Simulation summary

compound; case; method; remark; electronic reaction energy [eV]; reaction free energy with each gas at 1 bar (200 °C) [eV]; reaction free energy with each gas at 1 bar (300 °C) [eV]; reaction free energy with each gas at 1 bar (400 °C) [eV]
the reaction Ru(acac)3(g) + 33/17 BH3(g) → Ru(s) + 33/17 BH2OC(CH3)(CHC(CH3)(O))(g) + 15/17 CH3CHO(g) + 1.456 C2H4(g) + 0.6176 CO2(g); acac: acetylacetonate; r2SCAN+rVV10//rev-vdW-DF2; this method missed its lab check, putting depositions too far uphill; -2.88; -4.40; -4.72; -5.04
reaction Co(iPr-dad)2(g) + 2 SiH4(g) → CoSi2(s) + 2 CH3CN(g) + 6 C2H2(g) + 8 H2(g) + 2 NH3(g); iPr-dad: 1,4-diisopropyl-1,4-diazabutadiene; rev-vdW-DF2; this method missed its lab check, putting depositions too far uphill; 16.01; 3.72; 1.53; -0.68
reaction 3 MoO2Br2(g) + 4 SiHCl3(g) + 4 H2(g) → MoSi2(s) + 2 MoOBr3(g) + 2 SiCl4(g) + 4 HCl(g) + 4 H2O(g); -; optB88-vdW//rev-vdW-DF2; this method missed its lab check, putting depositions too far uphill; 2.96; 2.76; 2.59; 2.42
reaction 3 AlH3(N(CH3)3)(g) + 1/2 [Cu(Me-amd)]2(g) → CuAl2(s) + AlH2(Me-amd)(g) + 3 N(CH3)3(g) + 7/2 H2(g); Me-amd: N,N'-dimethylacetamidinate; optB88-vdW//rev-vdW-DF2; this method missed its lab check, putting depositions too far uphill; -1.11; -3.79; -4.30; -4.82
reaction MoCl5(gas) + 5/4 N2H4(gas) ⟶ Mo(solid) + 5/4 N2(gas) + 5 HCl(gas); -; optB88-vdW//rev-vdW-DF2; this method missed its lab check, putting depositions too far uphill; 0.60; -2.49; -3.01; -3.53
the reaction Rh(CH2CHCH2)3(g) + Al(CH3)3(g) + 7/3 H2(g) → RhAl(s) + 29/9 CH3CHCH2(g) + 7/3 CH4(g); -; RPBE//rev-vdW-DF2; this method missed its lab check, putting depositions too far uphill; -5.94; -6.54; -6.74; -6.92
reaction RuCp2(g) + SiCl4(g) + 7 H2(g) → RuSi(s) + 5 C2H4(g) + 4 HCl(g); -; rev-vdW-DF2; this method missed its lab check, putting depositions too far uphill; 1.57; 1.19; 0.96; 0.76
reaction Ir(MeCp)(chd)(g) → Ir(s) + chd(g) + 17/18 cyclo[C(CH2)CHCHCHCH](g) + 1/3 CH4(g); chd: 1,3-cyclohexadiene; r2SCAN+rVV10//rev-vdW-DF2; this method missed its lab check, putting depositions too far uphill; 0.55; -0.61; -0.82; -1.04
reaction 3 Rh(CH2CHCH2)3(g) + 4 SiH3N(CH3)2(g) → Rh3Si4(s) + 9 CH3CHCH2(g) + 4 CH3NCH2(g) + 7/2 H2(g); -; RPBE//rev-vdW-DF2; this method missed its lab check, putting depositions too far uphill; -7.23; -14.60; -16.07; -17.53
reaction 2 Co(iPr-amd)2(g) + 9 Al(CH3)3(g) + 3/2 H2(g) → Co2Al9(s) + 10 CH3CHCH2(g) + 8 HCN(g) + 21 CH4(g); iPr-amd: N,N'-diisopropylacetamidinate; optB88-vdW//rev-vdW-DF2; this method missed its lab check, putting depositions too far uphill; 2.75; -14.85; -18.26; -21.60
reaction 8/3 Ti(CH3)Cl3(g) + 10/3 Al(CH3)3(g) → TiAl2(s) + 5/3 TiCl4(g) + 4/3 Al(CH3)2Cl(g) + 10 CH3(g); -; rev-vdW-DF2; this method missed its lab check, putting depositions too far uphill; 16.59; 11.52; 10.63; 9.75
reaction RhCl(PF3)2(g) + 1/4 CH3OH(g) + 1/8 O2(g) → Rh(s) + 2 PF3(g) + 1/4 CO2(g) + HCl(g); -; optB88-vdW//rev-vdW-DF2; this method missed its lab check, putting depositions too far uphill; -0.48; -1.90; -2.16; -2.41